Computed values

According to DFT-r2SCAN, a neutral Te-site vacancy (V_Te) in a sheet of Li₂TeI₆ (supercell size: 63 atoms) has a net spin moment of the cell of 2 μB and a largest spin moment on one atom of 0.178 μB. At the r2SCAN+D3(BJ)-ATM level, a neutral Sc-site vacancy (V_Sc) (site 2 of 2) in YSc₂AlO₆ (R3, no. 146) (supercell size: 40 atoms) shows a net spin moment of the cell of 3 μB and a largest spin moment on one atom of 0.450 μB. According to DFT-r2SCAN, Sb substituting for As in H2CuFe2As2O10 (P-1) (1 in 4) (remark: not the ground state) has a net spin moment of the cell of 22 μB and a largest spin moment on one atom of 4.048 μB. At the DFT-PBEsol level, a Se-for-Sb substitution (Se_Sb) in LiMnSb (P4/nmm, no. 129) (1 in every 8 substituted) (remark: doubtful) shows a net spin moment of the cell of 0.000 μB and a largest spin moment on one atom of 3.738 μB. At the DFT-PBEsol level, Ag substituting for Ge in β-Ge3N4 (P63/m) (5.56% Ag) shows a net spin moment of the cell of 1 μB and a largest spin moment on one atom of 0.316 μB. According to DFT-PBEsol, a Ta-for-Hf substitution (Ta_Hf) in HfTi₃Si₂C₆ (P3m1, no. 156) (1 in every 4 substituted) has a net spin moment of the cell of 0.972 μB and a largest spin moment on one atom of 0.047 μB. At the r2SCAN+rVV10 level, a Ge-for-Bi substitution (Ge_Bi) in SrBi₂O₄ (R3̄m, no. 166) (1 in every 8 substituted) (remark: doubtful: the moment doesn't fit the electron count, so bands are partly filled on this k-mesh) shows a net spin moment of the cell of 0.556 μB and a largest spin moment on one atom of 0.061 μB. At the DD-RSH-CAM level, a neutral Cu-on-Se antisite defect (Cu_Se) in KCuSe (P6₃/mmc, no. 194) (supercell size: 24 atoms) (remark: doubtful) shows a net spin moment of the cell of 0.500 μB and a largest spin moment on one atom of 0.041 μB. According to WC, an As-for-O substitution (As_O) in Hf₂N₂O (I4/mmm, no. 139) (1 in every 5 substituted) has a net spin moment of the cell of 1 μB and a largest spin moment on one atom of 0.655 μB. According to DFT-r2SCAN, a Bi-for-Te substitution (Bi_Te) (next to 1 Cd and 3 Zn) in CdZn₂Te₃ (Cmc2₁, no. 36) (1 in every 18 substituted) (remark: doubtful) has a net spin moment of the cell of 0.500 μB and a largest spin moment on one atom of 0.101 μB. According to mBEEF, an In-for-Sn substitution (In_Sn) in U₂Ir₂Sn (P4/mbm, no. 127) (doped with 25% indium) (remark: doubtful) has a net spin moment of the cell of 11.38 μB. At the DFT-r2SCAN level, a N-for-O substitution (N_O) (4-fold site) in yttrium zirconate (C2/m, no. 12) (1 in every 21 substituted) shows a net spin moment of the cell of 1 μB and a largest spin moment on one atom of 0.687 μB. At the DFT-r2SCAN level, Mn substituting for Nb (site 1 of 2) in Nb3Ni5Sb5 (P1) (1 in 6) (remark: doubtful: the moment doesn't fit the electron count, so bands are partly filled on this k-mesh) shows a net spin moment of the cell of 2.113 μB and a largest spin moment on one atom of 3.825 μB. At the HISS level, a neutral Pb-on-Te antisite in Pb2SeTe (Pmmn) (32-atom cell) (remark: doubtful) shows a net spin moment of the cell of 2 μB and a largest spin moment on one atom of 0.579 μB. At the DFT-r2SCAN level, a neutral Zn-site vacancy (V_Zn) (next to 1 S and 3 Se) in Cd₅Zn₂S₆Se (R3m, no. 160) (supercell size: 42 atoms) (remark: doubtful: the moment doesn't fit the electron count, so bands are partly filled on this k-mesh) shows a net spin moment of the cell of 1.75 μB and a largest spin moment on one atom of 0.279 μB. According to AM05, a Co-for-Li substitution (Co_Li) in LiCa₂NTe (P4/mmm, no. 123) (1 in every 6 substituted) (remark: doubtful: the moment doesn't fit the electron count, so bands are partly filled on this k-mesh) has a net spin moment of the cell of 2.213 μB and a largest spin moment on one atom of 1.743 μB. At the r2SCAN+rVV10 level, a Pb-for-Bi substitution (Pb_Bi) in LuBi₂O₄At (P4/mmm, no. 123) (1 in every 8 substituted) (remark: doubtful) shows a net spin moment of the cell of 0.324 μB and a largest spin moment on one atom of 0.082 μB. At the DFT-PBEsol level, a neutral Sc-site vacancy (V_Sc) in ScSbO₄ (C2/c, no. 15) (supercell size: 24 atoms) shows a net spin moment of the cell of 3 μB and a largest spin moment on one atom of 0.572 μB. At the DFT-r2SCAN level, a neutral Ni-site vacancy (V_Ni) in YbNi₄Au (F4̄3m, no. 216) (supercell size: 24 atoms) (remark: doubtful; 4f moments left out) shows a net spin moment of the cell of 7.803 μB. At the DFT-PBEsol level, a Pb-for-Li substitution (Pb_Li) in lithium yttrium tungstate (P2/c, no. 13) (1 in every 4 substituted) shows a net spin moment of the cell of 1 μB and a largest spin moment on one atom of 0.115 μB. According to AM05, a Ca-for-K substitution (Ca_K) in KAuH₃ (I4/mmm, no. 139) (1 in every 8 substituted) (remark: doubtful) has a net spin moment of the cell of 0.000 μB and a largest spin moment on one atom of 0.000 μB. According to BLYP, a Te-for-I substitution (Te_I) (site 2 of 2) in a sheet of Bi₂SSeI₂ (1 in every 12 substituted) has a net spin moment of the cell of 0.999 μB and a largest spin moment on one atom of 0.406 μB. At the OFR2 level, a neutral Cr-site vacancy (V_Cr) (site 2 of 3) in pseudo-hollandite TlCr₅S₈ (supercell size: 28 atoms) (remark: not the ground state) shows a net spin moment of the cell of 24 μB and a largest spin moment on one atom of 2.910 μB. According to PBEsol+U, a Re-for-vanadium substitution (Re_V) in alpha-zinc orthovanadate (1 in every 4 substituted) has a net spin moment of the cell of 2 μB and a largest spin moment on one atom of 1.181 μB. At the r2SCAN-L level, Fe at a substitutional site (Fe_Ag) in 2H-elemental silver (1 in every 36 substituted) (remark: doubtful) shows a net spin moment of the cell of 3.411 μB. According to vdW-DF2, a Ge-for-S substitution (Ge_S) (site 2 of 3) in titanium trisulfide (P2₁/m, no. 11) (1 in every 24 substituted) has a net spin moment of the cell of 0.005 μB and a largest spin moment on one atom of 0.001 μB. According to DFT-r2SCAN, a F-for-O substitution (F_O) (4-fold site) in Na₄MoN₂O₂ (P1̄, no. 2) (1 in every 8 substituted) has a net spin moment of the cell of 1 μB. At the DFT-PBEsol level, a neutral As-site vacancy (V_As) in YZnAsO (R3̄m, no. 166) (supercell size: 32 atoms) (remark: doubtful: the moment doesn't fit the electron count, so bands are partly filled on this k-mesh) shows a net spin moment of the cell of 0.555 μB and a largest spin moment on one atom of 0.046 μB. At the GAM level, a neutral Na-site vacancy (V_Na) (16-fold site) in Na₆CoSe₄ (P6₃mc, no. 186) (supercell size: 44 atoms) shows a net spin moment of the cell of 13 μB and a largest spin moment on one atom of 2.313 μB. According to DFT-r2SCAN, a N-for-O substitution (N_O) (next to 1 Ga and 2 Ta) in gallium tantalate (Cmmm, no. 65) (1 in every 16 substituted) has a net spin moment of the cell of 1 μB and a largest spin moment on one atom of 0.662 μB. At the DFT-r2SCAN level, a neutral Br-site vacancy (V_Br) (next to 1 Pt) in Cs₂PtHgBr₆ (I4/mmm, no. 139) (supercell size: 30 atoms) shows a net spin moment of the cell of 1 μB and a largest spin moment on one atom of 0.411 μB. According to DFT-PBEsol, a Zn-for-Cu substitution (Zn_Cu) in CuNbO₃ (P1̄, no. 2) (1 in every 6 substituted) has a net spin moment of the cell of 1 μB and a largest spin moment on one atom of 0.197 μB.